First-principles data

Within PBEsol, a neutral palladium antisite on the nickel site in a sheet of TaPdNiTe3 (36-site supercell) (remark: doubtful) is found to have a N(E) within ~0.4 eV of EF of 0.460 states/eV per atom. Within r2SCAN, Pt substituting for Ti in TiRuO3 (P21/m) (1 in 8) (remark: doubtful: a label or description may not fit the structure that was computed) is found to have an average bond length at the dopant site (7 nearest neighbors) of 2.370 Å.